First-principles data

* a shorted capacitor of polar (Pca21) ZrO2 (111) between V-ended VN(111) electrodes, 6 cation planes thick, rock-salt VN strained to fit the film, abrupt single-domain model, polarization counted from cubic fluorite, at the interface that the polarization points toward: r2SCAN+rVV10 (remark: not checked against measurements; the electrode is strained by up to 6.5%; an electrode reconstructed; the film became distorted at an interface) areal density of contacts from the film's O to the electrode's V 17.5 per nm², shortest length of contacts from the film's O to the electrode's V 2.03 Å, mean length of contacts from the film's O to the electrode's V 2.15 Å, areal density of contacts from the film's Zr to the electrode's V 37.2 per nm², shortest length of contacts from the film's Zr to the electrode's V 2.68 Å, mean length of contacts from the film's Zr to the electrode's V 3.26 Å
* a shorted capacitor of polar (Pca21) Hf0.5Zr0.5O2 (001) between N-ended VN(111) electrodes, 8 cation planes thick, ordered alloy, rock-salt VN strained to fit the film, abrupt single-domain model, polarization counted from cubic fluorite, at the interface that the polarization points toward: r2SCAN+rVV10 (remark: not checked against measurements; an electrode reconstructed; the film reconstructed here) areal density of contacts from the film's O to the electrode's V 5.0 per nm², shortest length of contacts from the film's O to the electrode's V 1.92 Å, mean length of contacts from the film's O to the electrode's V 2.03 Å, areal density of contacts from the film's Hf to the electrode's N 5.0 per nm², shortest length of contacts from the film's Hf to the electrode's N 2.16 Å, mean length of contacts from the film's Hf to the electrode's N 2.26 Å
* shorted BaTiO3-based FeCAP (P4mm phase, (001) orientation) with V(001) electrodes, 17 cation planes thick, ending in TiO2, bcc V strained to fit the film, abrupt single-domain model, at the interface that the polarization points away from: r2SCAN+rVV10 (remark: not checked against measurements; the electrode is strained by up to 5.9%) areal density of contacts from the film's O to the electrode's V 12.7 per nm², shortest length of contacts from the film's O to the electrode's V 1.92 Å, mean length of contacts from the film's O to the electrode's V 1.93 Å, areal density of contacts from the film's Ti to the electrode's V 31.8 per nm², shortest length of contacts from the film's Ti to the electrode's V 2.89 Å, mean length of contacts from the film's Ti to the electrode's V 3.03 Å